At the PET-OMat-S (machine-learned potential) level, Mn2AlGe in I4mm shows an enthalpy of formation of -0.18 eV per atom.
At the DFT (r2SCAN) level, tetragonal Ge2NbSb2Zr in P4mm shows an enthalpy of formation of -0.51 eV per atom.
Experimentally, MoS3 (phase not stated) has a formation enthalpy of -61.2 kcal/mol, or -0.663 eV/atom (298 K). At the revTPSS level, orthorhombic MoS3 in Imma (remark: doubtful: it includes the strain energy of another functional's geometry) shows an enthalpy of formation of -0.23 eV per atom.
According to PET-MAD-S 1.6 (machine-learned potential), Lu4TeS5 in Pm has an enthalpy of formation of -2.17 eV per atom.
According to PET-OMat-S (machine-learned potential), CsKNa2Te2 in P4mm has an enthalpy of formation of -1.01 eV per atom.
At the DFT-PBEsol level, half-Heusler BiErPt shows an enthalpy of formation of -0.96 eV per atom.
According to hybrid DFT (HSE06), hexagonal BCCs in P-6m2 (remark: doubtful: it includes the strain energy of another functional's geometry) has an enthalpy of formation of 0.85 eV per atom.
At the hybrid DFT (HSE06) level, cubic Cu2InMg in Fm-3m shows an enthalpy of formation of -0.15 eV per atom.
According to DFT-PBEsol, Rb2Na2ThO4 in C2/m has an enthalpy of formation of -2.13 eV per atom.
At the revTPSS level, Tl2SnTe in I-42d shows an enthalpy of formation of 0.11 eV per atom.
At the DFT (r2SCAN) level, cubic Hf3MgO4 in Pm-3m shows an enthalpy of formation of -2.13 eV per atom.
At the optPBE-vdW level, orthorhombic NiO3Sr2 in Immm shows an enthalpy of formation of -2.39 eV per atom.
At the PET-MAD-S 1.6 (machine-learned potential) level, Mg3Au3Ge in R-3m shows an enthalpy of formation of -0.33 eV per atom.
At the DFT (LDA) level, TlSbTeO6 in P312 shows an enthalpy of formation of -1.35 eV per atom.
At the SCAN level, rhombohedral Ag2AsNi3 in R-3m (remark: doubtful: it includes the strain energy of another functional's geometry) shows an enthalpy of formation of -0.02 eV per atom.
At the RPA@r2SCAN level, NbW in Fd-3m shows an enthalpy of formation of -0.06 eV per atom.
According to MACE-MPA-0 (machine-learned potential), tetragonal Au3Ta4ZnZr4 in I4mm has an enthalpy of formation of -0.27 eV per atom.
According to DFT (r2SCAN), orthorhombic In3Mg2Zr3 in C222 has an enthalpy of formation of -0.15 eV per atom.
At the hybrid DFT (HSE06) level, Sn2SiGe4C in Cm (remark: doubtful: it includes the strain energy of another functional's geometry) shows an enthalpy of formation of 0.38 eV per atom.
At the DFT (LDA) level, hexagonal AlInY in P63/mmc shows an enthalpy of formation of -0.54 eV per atom.
According to vdW-DF2, tetragonal BaCu2Ga2 in I4/mmm has an enthalpy of formation of -0.29 eV per atom.
At the PET-OMat-S+D3(BJ) (machine-learned potential) level, ZrVI6 in P-31m (remark: not the ground state) shows an enthalpy of formation of -1.07 eV per atom.
At the hybrid DFT (HSE06) level, tetragonal CuLa4Zn in P4/mmm shows an enthalpy of formation of -0.16 eV per atom.
At the DFT (r2SCAN) level, tetragonal CCuNiY2 in P4/mmm shows an enthalpy of formation of -0.37 eV per atom.